PBEsol on r2SCAN+rVV10 geometries predicts that a perovskite (BaTiO3)_8 cell with La occupying 1 and Li occupying 1 of the Ba positions (minimum-energy configuration among those sampled, fully optimized, P4mm symmetry, a ≤ b ≤ c in pseudocubic notation) (remark: not checked against measurements) has a mean Born effective charge of Ba along a of 2.75 e, a mean Born effective charge of Ba along b of 2.75 e, a mean Born effective charge of Ba along c of 2.86 e, a mean Born effective charge of Li along a of 1.14 e, a mean Born effective charge of Li along b of 1.14 e and a mean Born effective charge of Li along c of 1.08 e.